Simulation summary

Q: What does r2SCAN+rVV10 give for Ru2InSb5 (space group Cc)?
A: The magnetic moment per atom is 0.00 Bohr magnetons per atom.

Q: What does a learned potential, quasi-harmonic to first order, on a structure that the potential relaxed and DFT didn't give for cubic AsCsK2 (space group Fm-3m)?
A: The mean linear thermal expansivity at 300 K calculated with a machine-learned force field (MLFF) is 49.1 ppm/K, the average Grüneisen parameter at 300 K from a machine-learning potential is 1.99, the thermal pressure coefficient αK_T at 300 K (MLIP) is 2.34 MPa/K, the linear thermal expansion coefficient along the a axis at 300 K from a machine-learning potential is 49.1 ppm/K, the linear thermal expansivity parallel to b at T = 300 K (machine-learned force field) is 49.1 ppm/K and the MLIP-predicted c-axis CTE at 300 K is 49.1 ppm/K.

Q: What does r2SCAN give for a (0001)-oriented rhombohedral GeMnTe3 surface (space group R-3)?
A: The workfunction is 5.13 eV.

Q: What does r2SCAN give for a (021)-oriented monoclinic B6Mn22Ru surface (space group Cm)?
A: The E_surf is 2.18 J/m^2.

Q: What does r2SCANh give for tetragonal GaO6SbTi (space group P-421m)?
A: The calculated smallest direct band-gap energy Eg,dir is 3.87 eV, the bandgap calculated with spin–orbit coupling (SOC) is 3.87 eV, the calculated density is 5.83 g/cm^3 and the decomposition energy ΔEd (compound minus competing phases) is 26 meV/atom.

Q: What does r2SCAN give for trigonal BaTa3Zn5 (space group P-3m1) (remark: the magnetic order is undecided)?
A: The magnetic moment per atom is 0.01 Bohr magnetons per atom.

Task: estimate the r2SCAN+U result for monoclinic CeCl6Cu (space group P2/c).
Answer: ΔHf -1.52 eV/atom

Task: estimate the r2SCAN+rVV10 result for tetragonal MnTe3Y (space group P4/nmm).
Answer: largest atomic magnetic moment 4.17 μ_B, saturation magnetization 0.00 T, magnitude of the spin polarization at the Fermi level 0.00 % and energy by which FM order is favored over the best competing order -351 meV per magnetic atom

Q: What does r2SCAN+U give for rhombohedral B6BiFeO18Sr6 (space group R-3)?
A: The bulk modulus B is 84 GPa.

Q: What does r2SCAN give for orthorhombic NbO5V (space group Pnma) (gap: HSE06, wavelength: 589, thickness: 500)?
A: The calculated Kane energy EP of the lowest direct interband transition is 0.00 eV.

Task: estimate the HSE06 result for WRe4OsC3 (space group P63mc).
Answer: calculated VBM–CBM gap 0.00 eV

Task: estimate the PBEsol+DMFT at 600 K with a fixed double counting result for cubic BCo7 (space group Im-3m) (double counting: fixed, bands: pbesol, kelvin: 600).
Answer: share of the density of states projected onto magnetic ions at the poorer gap edge in dynamical mean-field theory (0 if there is no gap or a wide band sets it) 0.00 % and average long-lived magnetic moment of the Co atoms from DMFT 0.97 μ_B

Task: estimate the r2SCAN+U result for LiVO2 (space group I41/amd).
Answer: modulus of rigidity (G) 85 GPa and modulus of elasticity 210 GPa

Task: estimate the HSE06 result for Y2Br3 (space group C2/m).
Answer: calculated smallest direct band-gap energy Eg,dir 1.26 eV

Task: estimate the r2SCAN+rVV10 result for monoclinic NiS5Zn3 (space group P21).
Answer: ΔHf -0.72 eV/atom

Task: estimate the r2SCAN result for a (211) slab of trüstedtite (trinickel tetraselenide).
Answer: E_surf 0.67 J/m^2